Mg2Ti4CN in P-3m1, no. 164, -1% [0001] uniaxial strain; PET-OMAD-S (machine-learned potential); average volume per atom 15 A^3/atom
MgBeZn4S6 in Cm, no. 8, +1% [100] uniaxial strain; PBEsol; average volume per atom 19 A^3/atom